Compound & Space group & Method & Result & experiment \\
\hline
B4 ZnO & - & HSE06 & calculated smallest valence-to-conduction band separation at the same k-point 2.55 eV & band gap 3.37 eV (wurtzite) \\
K2HfI6 & P-3 & rev-vdW-DF2 & density 4.57 g/cm^3 & - \\